* ScGeNbO₆ (Pbca): r2SCAN average volume per atom 10.4 Å³ per atom
* Rh₂Se₃ (Pbcn): G0W0@HSE06 with spin-orbit coupling signed inversion gap at the G0W0 level (negative when bands are inverted) 0.70 eV, energy margin of the topological classification (G0W0) 0.70 eV